Computed values

crystal, method, remark, result
symmetric [12̄10] tilt GB on the (101̄3) plane in hcp Os, RPBE, the same calculation in r2SCAN missed its lab check, grain boundary energy per unit area 0.852 J/m2
Σ3 [11̄0] tilt ATGB in fcc Cu with (111̄) and (1̄1̄5) terminating planes, RPBE, the same calculation in r2SCAN missed its lab check; a lower structure may exist, grain boundary energy per unit area 0.582 J/m2
49.1°[111] (0 1 1̄)/(4̄ 5 1̄) ATGB in fcc Rh, RPBE, not checked against measurements, grain boundary energy per unit area 1.38 J/m2
the asymmetric 94° grain boundary (-1 -2 1)/(-3 -2 5) in FeB-type TiSi, DFT (PBEsol), not checked against measurements, grain boundary energy per unit area 1.52 J/m2
Σ25(430)[001] symmetric tilt GB in fcc Au, DFT (PBEsol), the same calculation in r2SCAN missed its lab check; may depend on the cell's size, grain boundary energy per unit area 0.398 J/m2
symmetric [11̄00] tilt GB on the (112̄1) plane in hcp Re, RPBE, the same calculation in r2SCAN missed its lab check; sensitive to the k-points, grain boundary energy per unit area 0.203 J/m2
(213) twin/matrix interface in β-Sn, RPBE, the same calculation in r2SCAN missed its lab check; a lower structure may exist; may depend on the cell's size; sensitive to the k-points, grain boundary energy per unit area 0.168 J/m2
asymmetric 40.5° grain boundary (5 -14 3)/(-5 -13 6) (Σ23) in CsCl-type ScAl, DFT (r2SCAN), not checked against measurements; may depend on the cell's size, grain boundary energy per unit area 0.73 J/m2
(213̄3) twin boundary of WC-structured MoP, DFT (PBEsol), not checked against measurements, grain boundary energy per unit area 1.544 J/m2
asymmetric 22.6° grain boundary (13 -11 3)/(7 13 -9) (Σ13) in bcc Mo, DFT (PBEsol), not checked against measurements, grain boundary energy per unit area 2.06 J/m2
the Σ19 (116)[1-10] symmetric tilt grain boundary in fcc Al, DFT (PBEsol), the same calculation in r2SCAN missed its lab check; a lower structure may exist, grain boundary energy per unit area 0.507 J/m2
(431) twin boundary in θ-CuAl2, DFT (r2SCAN), not checked against measurements, grain boundary energy per unit area 0.468 J/m2; interfacial excess volume per unit area -0.03 Å